{"formula": "(0001)-oriented β-Si3N4 with 6.0 NH2 and 6.0 NH surface species per nm²", "case": "band of the N-H stretch of weakly hydrogen-bonded NH bonded to two Si (one mode per cell) at the reacting site after the step N-H* + MoF6 → N-MoF5* + HF, cell covering 1.5 square nanometres", "xc": "rev-vdW-DF2", "remark": "the product may have lower forms", "mean internuclear distance r of the bonds taking part in the stretch [Å]": 1.027}